compound; case; theory; quadrupole coupling eQVzz/h of ⁶⁹Ga [MHz]; net spin on the atom (in its Voronoi cell) [electrons]
GaN (gallium mononitride); Re_{Ga}, charge +1, spin 1/2, about Cs symmetry, nucleus: Ga with 4 N at 1.94 to 1.98 Å, 3.28 Å from the atom with the most spin, mean of 2 alike; r2SCAN on HSE06 geometries; 8.61; 0.006
monoclinic gallium sesquioxide; Zn_{Ga}–Zn_{Ga} pair, charge -1, spin 1/2, on the Ga site with 4 O at a mean 1.84 Å and the Ga site with 4 O at a mean 1.84 Å, about Cs symmetry, nucleus: Ga with 6 O at 1.95 to 2.02 Å, 3.46 Å from the atom with the most spin; r2SCAN on HSE06 geometries; -11.6; -0.001